Simulation summary

formula & method & Rh-C bond length in the transition state (breaking bond) [Å] & abs(ν_imag) at the TS, rigid slab [1/cm] & net adsorbate charge at the transition state from Bader analysis [e] & ZPE difference between transition state and initial state [eV] \\
\hline
Rh(CH2CHCH)_ads → Rh_ads + CH2CHCH_ads on rhodium (111) & rev-vdW-DF2 & 2.67 & 143 & -0.25 & -0.04 \\